[r²SCAN+rVV10 on rev-vdW-DF2 geometries] clean Ta(110), ordered monolayer of the amine C18H39N (R-NH2 → RNH2*, R = octadecyl), molecules packed at 3.72 per nm², 2 to a cell (remark: not checked against measurements): average reaction energy per adsorbate (uncoated surface and gas as reference, negative = favourable) = -2.65 eV, work function of the surface without the monolayer = 5.01 eV
[r²SCAN molecular dynamics] Si(100)-(2×1), with one H on each dimer atom, after adding 5.1 HF per nm², one impact of a neutral 25 eV Ar atom, incidence ⊥ surface, F 1.55 Å off the incident axis at height 0.4 Å, Si 1.44 Å off it at depth 0.5 Å, slab T = 0 K, depth from the top host atom (+ below, − above) (remark: one trajectory, not a mean): depth z of the projectile 32.3 fs into the simulation = -0.12 Å, depth z of the projectile 39.9 fs into the simulation = 0.41 Å, depth z of the projectile 93.1 fs into the simulation = 2.70 Å, depth z of the projectile 201.8 fs into the simulation = 3.73 Å, depth z of the projectile 327.3 fs into the simulation = 0.34 Å, depth z of the projectile 423.6 fs into the simulation = -2.67 Å
[rev-vdW-DF2] bare hexagonal La2O3(0001), ordered monolayer of the phosphonic acid C10H6F17O3P (R-PO(OH)2 → RPO3H* + H*, R = 1H,1H,2H,2H-perfluorodecyl, H* on a surface anion), 2.49 molecules per nm², 1 per cell (remark: protons moved, so the layer isn't quite the equation's product; includes a rearrangement of the surface): gauche defect count of the molecular tails = 0 per cell, average number of bonds anchoring the adsorbate to the surface = 6 per molecule, mean d(O_mol–La_surf) = 2.68 Å
[HSE06] alpha-gallium(III) nitride, Ca_Ga-P_N pair, ground-state configuration in each charge state (remark: the pair may not be bound; not checked against measurements): relaxation volume for q = -1, E_F at the VBM = 24.3 Å^3, Ω_rel for q = -1 with E_F at the conduction-band minimum = 18.2 Å^3, formation energy shift per percent of tensile biaxial (001) strain, q = -1, at E_F = E_V = -541 meV/%, formation energy change per unit tensile strain under [100] uniaxial stress, q = -1, E_F at the valence band maximum = -184 meV/%
[HSE06 ΔSCF] amorphous HfO₂ film on amorphous InGaZn₄O₇, Zn atom (bonded to 2 O at 2.07 to 2.19 Å and 1 Hf at 3.23 Å; 1.7 Å from the defect's centre; 1.9 Å into the amorphous HfO2 from the interface) at an O vacancy (charge 0; 3.1 Å into the amorphous HfO2 from the interface) in a stack (remark: atoms' shifts narrowly missed their lab check; one small model of the interface; includes a wider rearrangement of the stack; includes this model's interface dipole): Zn 2p chemical shift from the average binding energy in the bulk-like region of the amorphous InGaZn₄O₇ in the absence of the defect = -0.74 eV
[PBE0-D3(BJ)//ωB97X-D3(BJ)] gas-phase ligand exchange Rh(acac)(cod) + AlCl3 → Rh(cod)Cl + Al(acac)Cl2, acac: acetylacetonate, cod: 1,5-cyclooctadiene (remark: not checked against measurements): ΔH_r(T = 298 K) = -91.2 kJ/mol
[PBEsol on HSE06 geometries] 4H-silicon carbide, Ag_Si, 4H polytype, charge +1, spin 1, on the hexagonal site of Si, about C1 symmetry, nucleus: Si with 4 C at 1.85 to 1.89 Å, 1.85 Å from the atom with the most spin: spin density integrated over the atom's Voronoi cell = 0.015 electrons
[r²SCAN+rVV10] wurtzite-phase Al₀.₆₇Sc₀.₃₃N(0001) layer between two platinum (111) contacts held at the same potential, 8 cation planes thick, ordered alloy with zigzag chains of the rarer cation, fcc Pt strained to fit the film, abrupt single-domain model, polarized from bottom to top, with one added N atom in the layer of cation plane 7 from the bottom, one per 55 Å², neutral cell, planes counted from the interface that the polarization points away from (remark: not checked against measurements): layer-averaged cation Bader charge (cation layer 7) = 2.22 e, layer-averaged cation Bader charge (cation layer 8) = 2.19 e
[r²SCAN+rVV10] α-AlF3(01-12) at its sixfold site, reaction Al* + 3 F* + HI(g) → Al vacancy + AlF2I(g) + HF(g) at a top Al atom (originally bonded to 6 F), 1.92 nm² cell (remark: this method missed its lab check on which materials etch): energy change of the overall reaction per etched atom = 6.08 eV
[rev-vdW-DF2] decomposition of Al(CH₃O)(CH₃)₂* to Al(CH₃O)(CH₃)* + CH₃* on D0₂₃-structured (I4/mmm) ZrAl₃(110) with Al termination (remark: this method puts whole depositions too far uphill): reaction energy for separately adsorbed reactants and products = -0.10 eV
[r2SCAN] amorphous In-Ga-Zn oxide (In:Ga:Zn = 1:3:2), nearest metal to an H on metal at an O vacancy holding two H (charge +2) (remark: such values missed their lab check; a learned potential made the glass; some sites include a lasting rearrangement of the glass): magnitude of the ⁷¹Ga quadrupole coupling constant C_Q, averaged over 7 sites where the metal is Ga = 15.2 MHz, smallest magnitude of the ⁷¹Ga quadrupole coupling constant C_Q over 7 sites where the metal is Ga = 7.3 MHz, upper end of the range of unsigned ⁷¹Ga quadrupole couplings C_Q at 7 such gallium sites = 26.7 MHz, SD (1σ) of absolute ⁷¹Ga C_Q values (7 Ga sites) = 6.4 MHz
[r2SCAN] near-interface Ge vacancy, SiO₂ on relaxed (001) Si₀.₂₅Ge₀.₇₅, 3.3 Å into Si₀.₂₅Ge₀.₇₅ from interface 2, local environment 3 Ge + 1 Si (remark: one site in one model; one charge is only metastable; the defect moves or rebonds away from this site; a nearby site is lower; a lower state of another sort isn't counted; its rebonding leaves an atom further out short of a bond; not converged with the cell's size; the same calculation in HSE06 missed its lab check): E_t − E_v (-2/-4), Si₀.₂₅Ge₀.₇₅ = 0.57 eV
[HSE06] monoclinic gallium(III) oxide, Fe_Ga-Zn_Ga pair, charge 0, spin 2, on the Ga site with 4 O at a mean 1.84 Å and the Ga site with 6 O at a mean 2.00 Å, about C1 symmetry, nucleus: O with 2 Ga at 1.85 to 1.86 Å and 1 Fe at 1.92 Å, 1.92 Å from the atom with the most spin: isotropic ¹⁷O hyperfine constant A_iso = -13.5 MHz, axial component of the ¹⁷O hyperfine tensor, (A∥ − A_iso)/2 = 1.50 MHz, ¹⁷O C_Q = 6.57 MHz, EFG asymmetry (V_xx − V_yy)/V_zz = 0.27, spin density integrated over the atom's Voronoi cell = 0.071 electrons, s contribution to the site's PAW-sphere spin magnetisation = 0.006 electrons
[r²SCAN+rVV10] Ru_2 adsorbed on TMS-functionalized α-cristobalite SiO₂(101) (2.4 O-TMS and 2.4 OH groups per nm²), adsorbed without reacting with the surface (remark: this method missed its lab check; may include a change of the surface itself; an atom lies within the surface; rests on an intact structure that is metastable against reacting with the surface; the flat form isn't level): E_upright/heaped − E_flat = 0.19 eV
[r2SCAN] amorphous In-Ga-Zn oxide (In:Ga:Zn = 3:1:1), O atom (bonded to 3 In and 1 Ga; 2.51 Å from the defect) at interstitial H (charge -1; as a hydroxyl; nearest metals Ga at 2.4 Å, Ga at 2.4 Å, In at 3.0 Å, In at 3.0 Å and Zn at 3.3 Å) (remark: not checked against measurements; a learned potential made the glass; metals trap two of the electrons, and in HSE06 such forms are almost never as stable as charge +1; includes a lasting rearrangement of the glass; without the cell's charged background, about 0.2 eV higher per unit of positive charge; with the core hole its sign may differ): O 1s binding energy shift in the initial-state approximation, relative to the O mean in the pristine film = 0.28 eV, initial-state chemical shift of the O 1s XPS binding energy from the same atom's defect-free value = -0.16 eV
[PBEsol at r²SCAN's lattice] monoclinic zirconium dioxide in P2₁/c, no. 14, N_O-Sc_Zr pair, charge +4, at a 3-fold site of O, C1 symmetry, local vibrational mode: the highest of 2 (remark: its lab check passed, but had no case like this; the structure may be metastable in r2SCAN): harmonic wavenumber for a supercell of 72 lattice sites with single-k-point sampling = 969 cm⁻¹